Simulation summary

amorphous SiO2 film surface with an areal OH density of 4.1/nm², reaction O-H* + SiH(NMe2)3 → O-SiH(NMe2)2* + HNMe2 (SiH(NMe2)3 = tris(dimethylamino)silane) at a full inhibitor layer of (dimethylamino)trimethylsilane (bound by SiMe3(NMe2) + H* → SiC3H9* + C2H7N; 2.8 per nm²), supercell area of 1.45 nm² by HSE06-D3(BJ)//r²SCAN+rVV10 (remark: not checked against measurements; a higher saddle may lie on the way; an unconfirmed saddle; one patch of a glass that a learned potential made; the slab has a lower form) => transition-state energy (relative to the separated reactants) 1.64 eV, activation barrier (from the adsorbed state) 2.31 eV, shift of the transition-state energy by the inhibitor (inhibited less uninhibited surface, each at its best site) 2.26 eV